{"compound": "Sr2Rh3Sn5", "space_group": "Ibam", "system": "119Sn Mössbauer spectrum", "method": "r2SCAN meta-GGA", "mean IS (vs. CaSnO3 or SnO2) [mm/s]": 1.89}
{"compound": "IrSn3Sr3", "space_group": "C2/m, no. 12", "system": "Sn-119 Moessbauer spectrometry", "method": "r2SCAN meta-GGA", "mean IS (vs. CaSnO3 or SnO2) [mm/s]": 1.93}
{"compound": "Ba2Ir3Sn5", "space_group": "Ibam", "system": "119Sn Mössbauer spectrum", "method": "r2SCAN meta-GGA", "mean IS (vs. CaSnO3 or SnO2) [mm/s]": 1.88}
{"compound": "Ir2LaNiSc2Sn3", "space_group": "Amm2, no. 38", "system": "Sn-119 Moessbauer spectrometry", "method": "r2SCAN meta-GGA", "mean IS (vs. CaSnO3 or SnO2) [mm/s]": 1.73}
{"compound": "La2MgSn8", "space_group": "P4/mmm", "system": "119Sn Mössbauer spectrum", "method": "r2SCAN meta-GGA", "mean IS (vs. CaSnO3 or SnO2) [mm/s]": 2.52}
{"compound": "Sr2Au3Sn4Ge", "space_group": "P-4m2", "system": "119Sn Mössbauer spectrum", "method": "r2SCAN meta-GGA", "mean IS (vs. CaSnO3 or SnO2) [mm/s]": 2.05}
{"compound": "Ca2Ir2Sn3", "space_group": "C2/m", "system": "119Sn Mössbauer spectrum", "method": "r2SCAN meta-GGA", "mean IS (vs. CaSnO3 or SnO2) [mm/s]": 1.74}
{"compound": "Ca2Ir4MgSn3", "space_group": "P-4m2, no. 115", "system": "Sn-119 Moessbauer spectrometry", "method": "r2SCAN meta-GGA", "mean IS (vs. CaSnO3 or SnO2) [mm/s]": 1.51}
{"compound": "Hf5Sn4", "space_group": "P63/mcm, no. 193", "system": "Sn-119 Moessbauer spectrometry", "method": "r2SCAN meta-GGA", "mean IS (vs. CaSnO3 or SnO2) [mm/s]": 1.69}
{"compound": "LaRh2Sn2", "space_group": "P4/nmm, no. 129", "system": "Sn-119 Moessbauer spectrometry", "method": "r2SCAN meta-GGA", "mean IS (vs. CaSnO3 or SnO2) [mm/s]": 1.66}
{"compound": "NaSn2", "space_group": "C2/m, no. 12", "system": "Sn-119 Moessbauer spectrometry", "method": "r2SCAN meta-GGA", "mean IS (vs. CaSnO3 or SnO2) [mm/s]": 2.22}
{"compound": "Ca2GeRh4Sn3", "space_group": "P-4m2, no. 115", "system": "Sn-119 Moessbauer spectrometry", "method": "r2SCAN meta-GGA", "mean IS (vs. CaSnO3 or SnO2) [mm/s]": 1.69}
{"compound": "AgSn5", "space_group": "Cmmm, no. 65", "system": "Sn-119 Moessbauer spectrometry", "method": "r2SCAN meta-GGA", "mean IS (vs. CaSnO3 or SnO2) [mm/s]": 2.84}
{"compound": "AuSn3Sb2", "space_group": "Immm", "system": "119Sn Mössbauer spectrum", "method": "r2SCAN+rVV10", "mean IS (vs. CaSnO3 or SnO2) [mm/s]": 2.64}
{"compound": "La3Pd2Sn4", "space_group": "C2/m, no. 12", "system": "Sn-119 Moessbauer spectrometry", "method": "r2SCAN meta-GGA", "mean IS (vs. CaSnO3 or SnO2) [mm/s]": 1.86}
{"compound": "Sn4SiSe6", "space_group": "Cc", "system": "119Sn Mössbauer spectrum", "method": "r2SCAN+rVV10", "mean IS (vs. CaSnO3 or SnO2) [mm/s]": 3.52}
{"compound": "CaPd2Sn2", "space_group": "P4/nmm, no. 129", "system": "Sn-119 Moessbauer spectrometry", "method": "r2SCAN meta-GGA", "mean IS (vs. CaSnO3 or SnO2) [mm/s]": 1.80}
{"compound": "CaPd2Sn4Sr", "space_group": "Amm2, no. 38", "system": "Sn-119 Moessbauer spectrometry", "method": "r2SCAN meta-GGA", "mean IS (vs. CaSnO3 or SnO2) [mm/s]": 2.13}
{"compound": "La2Ni4InSn3", "space_group": "P-4m2", "system": "119Sn Mössbauer spectrum", "method": "r2SCAN meta-GGA", "mean IS (vs. CaSnO3 or SnO2) [mm/s]": 1.69}
{"compound": "Ag2CaSn3", "space_group": "Immm, no. 71", "system": "Sn-119 Moessbauer spectrometry", "method": "r2SCAN meta-GGA", "mean IS (vs. CaSnO3 or SnO2) [mm/s]": 2.40}
{"compound": "Rh4Sn5", "space_group": "Fmmm, no. 69", "system": "Sn-119 Moessbauer spectrometry", "method": "r2SCAN meta-GGA", "mean IS (vs. CaSnO3 or SnO2) [mm/s]": 1.95}
{"compound": "BiInSe5Sn2", "space_group": "Cmc21, no. 36", "system": "Sn-119 Moessbauer spectrometry", "method": "r2SCAN+rVV10", "mean IS (vs. CaSnO3 or SnO2) [mm/s]": 3.58}
{"compound": "In7Sn5Bi", "space_group": "Cm", "system": "119Sn Mössbauer spectrum", "method": "r2SCAN meta-GGA", "mean IS (vs. CaSnO3 or SnO2) [mm/s]": 2.56}
{"compound": "Ba2Au4AlSn3", "space_group": "P-4m2", "system": "119Sn Mössbauer spectrum", "method": "r2SCAN meta-GGA", "mean IS (vs. CaSnO3 or SnO2) [mm/s]": 1.96}
{"compound": "C6H5O7PSSn2", "space_group": "P-1", "system": "119Sn Mössbauer spectrum", "method": "r2SCAN+rVV10", "mean IS (vs. CaSnO3 or SnO2) [mm/s]": 3.44}
{"compound": "GaMg4Sn2", "space_group": "P1, no. 1", "system": "Sn-119 Moessbauer spectrometry", "method": "r2SCAN meta-GGA", "mean IS (vs. CaSnO3 or SnO2) [mm/s]": 2.24}
{"compound": "Eu2Pt3Sn5", "space_group": "Cmc21", "system": "119Sn Mössbauer spectrum", "method": "r2SCAN meta-GGA", "mean IS (vs. CaSnO3 or SnO2) [mm/s]": 1.96}
{"compound": "F7PSn", "space_group": "P1, no. 1", "system": "Sn-119 Moessbauer spectrometry", "method": "r2SCAN+rVV10", "mean IS (vs. CaSnO3 or SnO2) [mm/s]": 4.20}
{"compound": "Mg12Sn7Sr2", "space_group": "P-6, no. 174", "system": "Sn-119 Moessbauer spectrometry", "method": "r2SCAN meta-GGA", "mean IS (vs. CaSnO3 or SnO2) [mm/s]": 1.83}
{"compound": "La5Mg8Sn8", "space_group": "C2/m, no. 12", "system": "Sn-119 Moessbauer spectrometry", "method": "r2SCAN meta-GGA", "mean IS (vs. CaSnO3 or SnO2) [mm/s]": 1.84}
{"compound": "PdSn3Sr2", "space_group": "Cm, no. 8", "system": "Sn-119 Moessbauer spectrometry", "method": "r2SCAN meta-GGA", "mean IS (vs. CaSnO3 or SnO2) [mm/s]": 2.13}
{"compound": "Bi2KRbSn2", "space_group": "P3m1, no. 156", "system": "Sn-119 Moessbauer spectrometry", "method": "r2SCAN+rVV10", "mean IS (vs. CaSnO3 or SnO2) [mm/s]": 2.46}